Calculated properties

Task: estimate the RPBE on r²SCAN+rVV10 geometries result for a wurtzite Al₀.₆₇Sc₀.₃₃N(0001) capacitor with short-circuited Pt(111) electrodes (8 cation planes thick, ordered alloy with zigzag chains of the rarer cation, fcc Pt strained to fit the film, abrupt single-domain model, with 1/3 H added for each outermost cation at its top interface, polarized away from the top interface) (remark: not checked against measurements; includes any change in the interface's reconstruction).
Answer: energy change from the stoichiometric interface (relative to H2 at 0 K, uncorrected) -0.41 eV per H added

Q: What does LDA on r²SCAN+rVV10 geometries give for a short-circuited W(110)/Hf₀.₅Zr₀.₅O₂(001)/W(110) capacitor with a polar Pca2_1 film (t = 8 cation layers, ordered alloy, bcc W strained to film, monodomain, abrupt interfaces, P = 0 for cubic fluorite, +1/2 H per outermost cation at top interface, P down (away from top)) (remark: not checked against measurements; includes any change in the interface's reconstruction)?
A: The energy change from the stoichiometric interface (relative to H2 at 0 K, uncorrected) is -0.61 eV per H added.